Relaxed structures from a DFT study of Ru substituting for Si at the coincidence interface of C54 TiSi2(001) with two sheets of graphene

They can include metastable forms and reference structures, such as a clean host or a free molecule. Learned potentials proposed many of the starting structures, and made any amorphous part.

A slab (C48RuSi41Ti21), relaxed in r2SCAN+rVV10 with the first 33 atoms held:
111
Lattice="7.103 4.1253 0 -7.1453 4.1253 0 0 0 32.85" pbc="T T F"
C 0.373 1.12 9.804
C -0.817 1.809 9.791
C 1.558 1.809 9.846
C -0.826 3.184 9.804
C 1.55 3.184 9.85
C 3.924 3.184 9.816
C -2.015 3.872 9.819
C 0.36 3.873 9.82
C 2.735 3.872 9.849
C 5.109 3.873 9.774
C -2.023 5.246 9.799
C 0.351 5.247 9.805
C 5.1 5.247 9.793
C -3.213 5.934 9.832
C -0.837 5.934 9.768
C -0.845 7.309 9.757
C 0.34 7.997 9.791
C -3.199 3.184 9.867
C -4.39 3.873 9.879
C -4.398 5.246 9.863
C 2.726 5.246 9.866
C 1.536 5.935 9.852
C 3.912 5.934 9.851
C 1.527 7.309 9.851
Ti 0.351 2.51 13.166
Si -1.908 3.836 13.214
Si 2.838 3.839 13.213
Si -4.543 5.298 13.215
Si 0.211 5.307 13.21
Si 4.976 5.291 13.208
Ti -2.051 6.631 13.166
Ti 2.7 6.632 13.16
Si 0.426 7.975 13.204
C 0.323 1.112 6.487
C -2.06 2.486 6.492
C 0.315 2.486 6.491
C 2.689 2.486 6.504
C -3.25 3.175 6.507
C -0.875 3.175 6.487
C 1.5 3.175 6.501
C 3.874 3.175 6.492
C -5.633 4.549 6.5
C -3.258 4.549 6.504
C -0.883 4.549 6.483
C 1.491 4.549 6.5
C 3.866 4.549 6.495
C 6.241 4.549 6.475
C -4.448 5.238 6.508
C -2.073 5.238 6.486
C 0.302 5.238 6.486
C 2.676 5.238 6.506
C 5.051 5.238 6.485
C -2.081 6.612 6.479
C 0.293 6.612 6.482
C 2.668 6.612 6.51
C -0.896 7.3 6.472
C 1.478 7.3 6.5
Si 1.553 1.844 15.322
Si -0.862 3.17 15.323
Si 3.89 3.172 15.323
Ti -3.226 4.567 15.274
Ti 1.523 4.569 15.279
Ti 6.272 4.568 15.287
Si -0.843 5.963 15.323
Si 3.91 5.965 15.316
Si 1.492 7.3 15.313
Si -0.802 1.826 17.447
Si -3.263 3.187 17.442
Ti -5.6 4.57 17.438
Ti -0.854 4.567 17.446
Ti 3.898 4.57 17.44
Si -3.198 5.946 17.449
Si 1.553 5.954 17.446
Si 1.496 3.19 17.451
Si -0.9 7.312 17.452
Si 0.322 1.106 19.56
Ti -2.03 2.51 19.558
Ti 2.719 2.508 19.567
Si -4.378 3.914 19.566
Si 0.369 3.893 19.576
Si 5.115 3.884 19.565
Si -2.08 5.234 19.576
Si 2.668 5.238 19.561
Ti 0.325 6.62 19.569
Ti 0.328 2.49 21.688
Si -6.744 3.896 21.667
Si -2.026 3.89 21.713
Si 2.753 3.93 21.711
Si -4.472 5.244 21.72
Si 0.292 5.229 21.726
Si 5.057 5.226 21.677
Ti -2.064 6.631 21.704
Ti 2.7 6.644 21.677
Si -0.798 3.185 23.802
Ti 6.322 4.528 23.795
Si 3.875 5.907 23.79
Si 1.572 1.928 23.878
Si -5.494 3.244 23.865
Si 3.83 3.25 23.887
Ti 1.521 4.645 23.912
Ti -3.209 4.697 23.873
Si -0.82 5.947 23.895
Si -1.677 1.787 25.753
Ru -4.061 2.67 25.822
Ti -6.116 4.709 25.948
Si 1.108 3.14 26.011
Ti -1.252 4.334 25.956
Si 3.161 4.406 26.019
Si 0.651 6.233 26.027
Ti -1.852 7.065 26.013
Si -3.647 5.026 26.489

A slab (C48Si42Ti21), relaxed in r2SCAN+rVV10 with the first 33 atoms held:
111
Lattice="7.103 4.1253 0 -7.1453 4.1253 0 0 0 32.85" pbc="T T F"
C 0.373 1.12 9.804
C -0.817 1.809 9.791
C 1.558 1.809 9.846
C -0.826 3.184 9.804
C 1.55 3.184 9.85
C 3.924 3.184 9.816
C -2.015 3.872 9.819
C 0.36 3.873 9.82
C 2.735 3.872 9.849
C 5.109 3.873 9.774
C -2.023 5.246 9.799
C 0.351 5.247 9.805
C 5.1 5.247 9.793
C -3.213 5.934 9.832
C -0.837 5.934 9.768
C -0.845 7.309 9.757
C 0.34 7.997 9.791
C -3.199 3.184 9.867
C -4.39 3.873 9.879
C -4.398 5.246 9.863
C 2.726 5.246 9.866
C 1.536 5.935 9.852
C 3.912 5.934 9.851
C 1.527 7.309 9.851
Ti 0.351 2.51 13.166
Si -1.908 3.836 13.214
Si 2.838 3.839 13.213
Si -4.543 5.298 13.215
Si 0.211 5.307 13.21
Si 4.976 5.291 13.208
Ti -2.051 6.631 13.166
Ti 2.7 6.632 13.16
Si 0.426 7.975 13.204
C 0.277 1.133 6.485
C -2.106 2.507 6.49
C 0.269 2.507 6.489
C 2.643 2.507 6.502
C -3.296 3.196 6.505
C -0.921 3.196 6.485
C 1.454 3.196 6.499
C 3.829 3.196 6.49
C -5.679 4.57 6.498
C -3.304 4.57 6.502
C -0.929 4.57 6.481
C 1.446 4.57 6.498
C 3.82 4.57 6.493
C 6.195 4.57 6.473
C -4.494 5.258 6.505
C -2.119 5.258 6.484
C 0.256 5.258 6.484
C 2.631 5.258 6.505
C 5.005 5.258 6.483
C -2.127 6.632 6.477
C 0.248 6.632 6.48
C 2.622 6.632 6.509
C -0.942 7.321 6.47
C 1.433 7.321 6.498
Si 1.554 1.843 15.323
Si -0.859 3.171 15.323
Si 3.89 3.172 15.323
Ti -3.226 4.569 15.273
Ti 1.523 4.57 15.278
Ti 6.273 4.567 15.286
Si -0.842 5.965 15.324
Si 3.908 5.963 15.315
Si 1.49 7.299 15.316
Si -0.799 1.822 17.447
Si -3.258 3.185 17.436
Ti -5.601 4.571 17.44
Ti -0.851 4.566 17.448
Ti 3.899 4.569 17.441
Si -3.197 5.95 17.446
Si 1.553 5.956 17.449
Si 1.492 3.189 17.454
Si -0.897 7.309 17.453
Si 0.327 1.118 19.568
Ti -2.03 2.511 19.552
Ti 2.725 2.51 19.57
Si -4.378 3.902 19.551
Si 0.37 3.901 19.586
Si 5.123 3.9 19.561
Si -2.076 5.234 19.569
Si 2.673 5.227 19.561
Ti 0.325 6.624 19.582
Ti 0.344 2.498 21.706
Si -1.99 3.905 21.694
Si 2.763 3.917 21.734
Si -4.437 5.218 21.682
Si 0.296 5.234 21.748
Si 5.028 5.228 21.672
Ti -2.041 6.631 21.683
Ti 2.685 6.629 21.655
Si 0.337 8.023 21.698
Si -3.15 1.992 23.733
Si 1.636 1.875 23.812
Si -5.532 3.257 23.783
Ti 6.257 4.59 23.821
Si -0.859 3.127 23.86
Si 3.933 3.095 23.885
Ti -3.192 4.609 23.866
Ti 1.532 4.578 23.917
Si -0.884 5.994 23.898
Si 3.599 4.746 25.64
Si 0.806 6.299 25.771
Si 1.263 2.995 25.901
Ti -0.964 4.43 25.972
Ti -5.652 4.604 25.965
Si -0.893 1.763 26.126
Si -3.375 3.245 26.078
Ti 5.649 3.287 26.136
Si -3.33 5.636 26.357

A slab (C48RuSi41Ti21), relaxed in r2SCAN+rVV10 with the first 33 atoms held:
111
Lattice="7.103 4.1253 0 -7.1453 4.1253 0 0 0 32.85" pbc="T T F"
C 0.373 1.12 9.804
C -0.817 1.809 9.791
C 1.558 1.809 9.846
C -0.826 3.184 9.804
C 1.55 3.184 9.85
C 3.924 3.184 9.816
C -2.015 3.872 9.819
C 0.36 3.873 9.82
C 2.735 3.872 9.849
C 5.109 3.873 9.774
C -2.023 5.246 9.799
C 0.351 5.247 9.805
C 5.1 5.247 9.793
C -3.213 5.934 9.832
C -0.837 5.934 9.768
C -0.845 7.309 9.757
C 0.34 7.997 9.791
C -3.199 3.184 9.867
C -4.39 3.873 9.879
C -4.398 5.246 9.863
C 2.726 5.246 9.866
C 1.536 5.935 9.852
C 3.912 5.934 9.851
C 1.527 7.309 9.851
Ti 0.351 2.51 13.166
Si -1.908 3.836 13.214
Si 2.838 3.839 13.213
Si -4.543 5.298 13.215
Si 0.211 5.307 13.21
Si 4.976 5.291 13.208
Ti -2.051 6.631 13.166
Ti 2.7 6.632 13.16
Si 0.426 7.975 13.204
C 0.322 1.111 6.485
C -2.062 2.485 6.49
C 0.313 2.485 6.489
C 2.688 2.485 6.502
C -3.251 3.173 6.505
C -0.876 3.173 6.484
C 1.498 3.173 6.5
C 3.873 3.173 6.491
C -5.634 4.547 6.499
C -3.259 4.548 6.502
C -0.885 4.547 6.481
C 1.49 4.547 6.498
C 3.865 4.547 6.493
C 6.239 4.547 6.473
C -4.449 5.236 6.506
C -2.074 5.236 6.484
C 0.3 5.236 6.484
C 2.675 5.236 6.505
C 5.05 5.236 6.482
C -2.083 6.61 6.477
C 0.292 6.61 6.481
C 2.667 6.61 6.509
C -0.898 7.299 6.47
C 1.477 7.299 6.499
Si 1.554 1.842 15.322
Si -0.861 3.17 15.323
Si 3.89 3.173 15.322
Ti -3.226 4.568 15.273
Ti 1.524 4.571 15.278
Ti 6.273 4.569 15.286
Si -0.844 5.965 15.322
Si 3.91 5.965 15.316
Si 1.492 7.301 15.315
Si -3.263 3.185 17.443
Ti -5.601 4.572 17.441
Ti -0.853 4.568 17.443
Ti 3.9 4.568 17.438
Si -3.197 5.952 17.444
Si 1.551 5.957 17.446
Si -0.802 1.825 17.452
Si 1.494 3.189 17.451
Si -0.894 7.308 17.452
Si 2.674 5.231 19.548
Si 0.323 1.114 19.57
Ti -2.034 2.513 19.563
Ti 2.719 2.503 19.571
Si -4.374 3.92 19.563
Si 0.367 3.902 19.572
Si 5.126 3.894 19.555
Si -2.079 5.231 19.566
Ti 0.331 6.627 19.581
Ti 2.689 6.631 21.637
Ti 0.345 2.512 21.694
Si -2.007 3.916 21.718
Si 2.732 3.904 21.707
Si 0.304 5.228 21.728
Si 5.046 5.223 21.677
Si -4.438 5.252 21.747
Ti -2.042 6.617 21.677
Si 0.341 8.019 21.709
Si -3.134 1.99 23.693
Si 1.455 1.809 23.832
Si -0.871 3.136 23.847
Si 3.966 3.233 23.782
Si -5.496 3.274 23.762
Ti 1.561 4.56 23.897
Ti 6.255 4.566 23.86
Si -0.857 5.961 23.875
Ti -3.199 4.655 23.976
Ru 2.641 2.745 25.656
Si 3.682 4.904 25.682
Si 0.825 6.306 25.739
Si -0.368 1.964 25.963
Ti -0.838 4.434 25.983
Ti -5.487 4.531 25.986
Si -3.164 3.11 26.11
Ti -1.693 7.207 26.059
Si -3.125 5.299 26.83

A slab (C48Si42Ti21), relaxed in r2SCAN+rVV10 with the first 33 atoms held:
111
Lattice="7.103 4.1253 0 -7.1453 4.1253 0 0 0 32.85" pbc="T T F"
C 0.373 1.12 9.804
C -0.817 1.809 9.791
C 1.558 1.809 9.846
C -0.826 3.184 9.804
C 1.55 3.184 9.85
C 3.924 3.184 9.816
C -2.015 3.872 9.819
C 0.36 3.873 9.82
C 2.735 3.872 9.849
C 5.109 3.873 9.774
C -2.023 5.246 9.799
C 0.351 5.247 9.805
C 5.1 5.247 9.793
C -3.213 5.934 9.832
C -0.837 5.934 9.768
C -0.845 7.309 9.757
C 0.34 7.997 9.791
C -3.199 3.184 9.867
C -4.39 3.873 9.879
C -4.398 5.246 9.863
C 2.726 5.246 9.866
C 1.536 5.935 9.852
C 3.912 5.934 9.851
C 1.527 7.309 9.851
Ti 0.351 2.51 13.166
Si -1.908 3.836 13.214
Si 2.838 3.839 13.213
Si -4.543 5.298 13.215
Si 0.211 5.307 13.21
Si 4.976 5.291 13.208
Ti -2.051 6.631 13.166
Ti 2.7 6.632 13.16
Si 0.426 7.975 13.204
C 0.319 1.093 6.486
C -2.064 2.467 6.49
C 0.311 2.467 6.49
C 2.686 2.467 6.503
C -3.253 3.155 6.505
C -0.879 3.155 6.485
C 1.496 3.155 6.5
C 3.871 3.155 6.491
C -5.637 4.529 6.499
C -3.262 4.529 6.502
C -0.887 4.529 6.481
C 1.487 4.529 6.499
C 3.862 4.529 6.493
C 6.237 4.529 6.473
C -4.451 5.218 6.506
C -2.077 5.218 6.485
C 0.298 5.218 6.485
C 2.673 5.218 6.505
C 5.047 5.218 6.483
C -2.085 6.592 6.478
C 0.29 6.592 6.481
C 2.664 6.592 6.509
C -0.9 7.28 6.471
C 1.475 7.28 6.499
Si 1.555 1.843 15.323
Si -0.863 3.169 15.324
Si 3.89 3.172 15.32
Ti -3.226 4.568 15.272
Ti 1.523 4.569 15.281
Ti 6.274 4.568 15.289
Si -0.845 5.963 15.322
Si 3.91 5.965 15.314
Si 1.493 7.301 15.314
Si -3.262 3.184 17.439
Ti -5.602 4.572 17.441
Ti -0.848 4.565 17.444
Ti 3.9 4.569 17.434
Si -3.196 5.953 17.442
Si 1.549 5.956 17.448
Si -0.801 1.827 17.454
Si 1.497 3.187 17.457
Si -0.892 7.306 17.451
Si 5.119 3.894 19.544
Si 2.676 5.235 19.545
Si 0.326 1.113 19.575
Ti -2.037 2.515 19.563
Ti 2.727 2.502 19.577
Si -4.374 3.918 19.558
Si 0.366 3.891 19.582
Si -2.083 5.218 19.556
Ti 0.326 6.62 19.585
Ti -2.02 6.611 21.64
Ti 2.675 6.635 21.643
Ti 0.332 2.5 21.71
Si -2.001 3.925 21.728
Si 2.711 3.922 21.698
Si -4.431 5.238 21.737
Si 5.041 5.223 21.662
Si 0.352 8.02 21.703
Si 0.301 5.217 21.752
Si -3.129 2.045 23.671
Si 4.001 3.218 23.694
Si 1.451 1.773 23.813
Si -5.536 3.211 23.803
Ti 6.245 4.584 23.832
Si -0.832 3.154 23.885
Ti 1.561 4.57 23.926
Si -0.845 5.967 23.884
Ti -3.202 4.682 23.995
Si 2.71 2.703 25.608
Si 3.734 4.899 25.624
Si 0.849 6.249 25.832
Si -0.703 1.822 26.015
Ti -0.937 4.418 26
Ti -5.622 4.556 25.976
Ti -1.713 7.169 26.022
Si -3.317 3.126 26.064
Si -3.229 5.273 26.914
